DFT results

DFT (r2SCAN) predicts that antipolar orthorhombic (Pbca) ZrO2 with Y on 6.25% of the cation sites, Ga on 6.25% of the cation sites and compensating vacancies on 3.12% of the O sites (stress-free, one quasi-random Zr28Y2Ga2O62 cell) (remark: not checked against measurements) has a shortest edge of the pseudocubic cell of 5.075 Å, a middle edge of the pseudocubic cell of 5.124 Å and a longest edge of the pseudocubic cell of 5.220 Å.
r2SCAN ΔSCF on r2SCAN+rVV10 geometries predicts that a surface Al atom (bonded to 6 Ru and 3 Al, and to S of the adsorbate; 0.1 Å above the adsorbate-free surface's top heavy atom) beside intact adsorbed SOCl2 on clean RuAl(110) surface (θ = 1.00 nm⁻²) (remark: its lab check passed, but had no case like this; partly dissociated, with a bond stretched by over 18%; at best metastable, as a reacted form is lower) has a core-level Al 2p3/2 binding-energy shift (relative to the substrate's own line) of 0.40 eV, an initial-state part of the Al 2p3/2 shift (relative to the substrate's own line) of 0.63 eV and a final-state (screening) part of the Al 2p3/2 shift (relative to the substrate's own line) of -0.23 eV.
RPBE + a wind-force scattering model predicts that the exchange of a solute In atom with a neighboring Ir vacancy in Ir in Fm-3m (hop length 2.72 Å, hop vector (0, 0.5, 0.5) in units of the lattice vectors a, b, c) (remark: the same calculation in r2SCAN missed its lab check; its sign is often wrong in transition metals) has an electron-wind coefficient K, the wind's effective charge times the resistivity (negative if pushed along the electron flow) (current along the jump) of 46 μΩ cm.
RPBE//rev-vdW-DF2 gives SiClCH3(ads) → SiCH3(ads) + Cl(ads) on Si-terminated TaSi2(10-12) (remark: not checked against measurements) a reaction energy (each species adsorbed separately) of -0.49 eV.
hybrid DFT (HSE06) gives Mg on Si's site next to a vacancy of O in alpha-quartz SiO2 in P3221 (in its lowest form at each charge) (remark: not checked against measurements) a change in formation energy at a hydrostatic volume change of -1.5% (charge 0) of 21 meV, a change in formation energy at -2% biaxial strain in the (001) plane (charge 0) of 40 meV and a change in formation energy at -1% strain under uniaxial stress along [100] in the most favourable orientation (charge 0) of 3 meV.
r2SCAN + harmonic transition-state theory predicts that a Ge dangling bond back-bonded to three Ge atoms near the HfO2/Ge(001) interface (0.7 Å into the Ge from interface 2, the lower (001) face of Ge against HfO2, total charge 0, reaction: Ge• + H2 → Ge-H + H) (remark: one path at one site in one model; the released atom ends up bonded, not free; an end point may not be fully relaxed; more than one step, with one saddle converged; the path dips below its end; only H's modes are counted; no tunnelling; not checked against measurements) has a kinetic isotope effect on the reverse rate, hydrogen over deuterium (at 125 °C) of 2.7 and a kinetic isotope effect on the reverse rate, hydrogen over deuterium (at 400 °C) of 1.9.
HSE06+D3(BJ)//r2SCAN+rVV10 gives an adsorbed tantalum cluster of 2 atoms on clean monoclinic HfO2(-111) (not reacted with the substrate) (remark: the same calculation in r2SCAN+rVV10 missed its lab check; rests on an intact structure that is metastable against reacting with the surface; the heaped form may be barely stable, or a saddle) an energy of the heaped or upright form less the flat-lying form of 2.77 eV.
B2GP-PLYP-D3(BJ)//ωB97X-D3(BJ) gives the dissociation of an isolated MoF3Cl3 molecule into MoF3Cl2 and Cl⁻ upon capture of a free electron (remark: not checked against measurements) a thermochemical threshold energy at 0 K of -1.68 eV.
HSE06 on r2SCAN+rVV10 geometries gives an Y_Zr + V_O complex at the (100)-plane 180° domain wall in Pca2₁ orthorhombic ZrO2 (with the tetragonal pattern reversed and the polar layers in register, charge +1, defect at (0, 0, 0) and (0.25, -0.25, -0.25) of the non-polar parent's cell, 3-fold O site, one defect per 51 Å² of wall) (remark: not checked against measurements; the wall slides freely from some places; the wall is held partway through a step, so it depends on the defects' spacing; uncorrected for its images' field, which can attract the wall) a binding energy to the wall (positive if they attract) of 0.968 eV.
harmonic transition-state theory on rev-vdW-DF2 gives the reaction SiHCl3* → SiCl3* + H* on Si-terminated PtSi(011) (axes b < a < c) (remark: this method missed its lab check on barriers) a log10 of the forward rate constant in s⁻¹ (200 °C) of 9.5, a log10 of the forward rate constant in s⁻¹ (300 °C) of 9.9, a log10 of the forward rate constant in s⁻¹ (400 °C) of 10.2, a log10 of the backward rate constant in s⁻¹ (300 °C, per site at unit coverages) of -1.3 and a log10 of the reaction probability per collision from the gas (300 °C) of -3.1.
ωB97M-V//ωB97X-D3(BJ) gives the gas-phase reaction Hf(CH3O)3Cp + SiH3OH → Hf(OSiH3)(CH3O)2Cp + CH3OH (second reactant: a molecular model of a lone silanol, in its smallest model; surface modeled: silica) (remark: not checked against measurements; the saddle lies below the separated products) an activation enthalpy at 298 K (from separated reactants, singlet path) of -29.2 kJ/mol.
HISS gives the point defect Au_i in diamond cubic Si in Fd-3m (spin state with total moment 0 μB for defect charge +1 and 1 μB for defect charge 0) (remark: one charge is never the lowest (negative U); such values missed their lab check) a vertical photoionization energy (electron release from charge 0) of 0.33 eV and a vertical emission energy if radiative (hole capture at charge 0) of 1.09 eV.
DFT (r2SCAN) predicts that interstitial H near the strained-Si0.5Ge0.5/Si(001) interface (pseudomorphic) (site 7.4 Å into the Si0.5Ge0.5 layer from interface 1, +1 charge state bonded to 1 Ge + 1 Si, -1 charge state bonded to 1 Si) (remark: one site in one model; one charge is only metastable; the same calculation in HSE06 missed its lab check) has a transition level above valence band of Si0.5Ge0.5 (0/-1) of -0.19 eV.
HSE06-D3(BJ)//r2SCAN+rVV10 predicts that the reaction [C2H5O]* + MoO2Cl2 → Cl* + [C2H5O]MoO2Cl at a full inhibitor layer of ethanol (bound by EtOH + OH* → C2H5O* + H2O; 4.1 per nm²), less one molecule per cell, on amorphous TiO2 with 4.1×10¹⁴ OH/cm² (lateral cell area: 1.46 nm²) (remark: not checked against measurements; one patch of a glass that a learned potential made) has a reaction energy (from the separated reactants to the separated products) of -0.01 eV.
RPBE gives Os on Ni's site at the 1/2⟨110⟩ edge dislocation in Ni in Fm-3m (Burgers vector 1/2⟨110⟩, line along ⟨112⟩, glide plane (111), one defect per 8.7 Å of line) a distance from Os to its nearest atom (at the core) of 2.51 Å, a Löwdin charge of Os (at the core) of -0.16 e, a Hirshfeld moment of Os (at the core) of 0.53 μB, a distance of its best site from the core's centre of 5.1 Å and an excess Voronoi volume of its best site in the clean core of 4.3 %.
DFT (r2SCAN) predicts that MoSi2 in I4/mmm (C11b structure, under a constant hydrostatic pressure of 8 GPa, in tension along [001], other stresses relaxed, stress and strain counted from the hydrostatic state) (remark: past the first instability in r2SCAN) has a strain enthalpy (at 12.5% tensile strain) of 242.8 meV/atom, a strain enthalpy (at 15% tensile strain) of 323.3 meV/atom, a strain enthalpy (at 17.5% tensile strain) of 407.3 meV/atom, a strain enthalpy (at 20% tensile strain) of 492.4 meV/atom, a strain enthalpy (at 22.5% tensile strain) of 576.5 meV/atom and a strain enthalpy (at 25% tensile strain) of 657.9 meV/atom.